First-principles data

Compound, Space group, Case, Theory, Result, measured
monoclinic Ca2NiRhO6, P21/c, -, r2SCAN, crystallographic density D_x 5.25 g/cm3; formation energy with respect to competing phases 46 meV atom⁻¹; cohesive energy 5.00 eV per atom; N(E_F) 0.25 per eV per atom, -
WCr3B4, Imm2, no spin, PBE, crystallographic density D_x 8.90 g/cm3; cohesive energy 6.20 eV per atom; N(E_F) 0.55 per eV per atom, -
cubic Cu4TiTe4, P-43m, -, r2SCAN, crystallographic density D_x 6.30 g/cm3; formation energy with respect to competing phases 15 meV atom⁻¹; cohesive energy 3.60 eV per atom, -
KH4Cl5, I41/a, -, r2SCAN, crystallographic density D_x 1.49 g/cm3; formation energy with respect to competing phases 6 meV atom⁻¹; cohesive energy 2.59 eV per atom, -
CuMnSeI, P4/nmm, -, r2SCAN, crystallographic density D_x 5.08 g/cm3; cohesive energy 3.27 eV per atom, -
orthorhombic CeCo5P3, Cmcm, -, PBE, crystallographic density D_x 7.55 g/cm3; cohesive energy 5.24 eV per atom; N(E_F) 0.60 per eV per atom, -
trigonal MnTe, P-3m1, -, r2SCAN+rVV10, crystallographic density D_x 5.06 g/cm3; cohesive energy 3.53 eV per atom, "MnTe (P63/mmc): cohesive energy 585 kJ/mol (heats of formation); MnTe (hexagonal, P63/mmc): density 6 g/cm³ (298 K)"
rhombohedral Be7BP3, R3m, -, r2SCAN+rVV10, crystallographic density D_x 2.27 g/cm3; formation energy with respect to competing phases 70 meV atom⁻¹; cohesive energy 4.19 eV per atom, -
AlIrS3, Pna21, -, r2SCAN+rVV10, crystallographic density D_x 6.49 g/cm3; formation energy with respect to competing phases 58 meV atom⁻¹; cohesive energy 4.95 eV per atom, -
Hf2BeAl3, R-3m, -, r2SCAN, crystallographic density D_x 7.70 g/cm3; formation energy with respect to competing phases -4 meV atom⁻¹; cohesive energy 5.00 eV per atom; N(E_F) 0.31 per eV per atom, -
orthorhombic RbDyZnTe3, Cmcm, -, r2SCAN, crystallographic density D_x 5.51 g/cm3; formation energy with respect to competing phases -3 meV atom⁻¹, -
triclinic CaFeVO5, P-1, -, r2SCAN+U, crystallographic density D_x 3.84 g/cm3; formation energy with respect to competing phases 31 meV atom⁻¹, -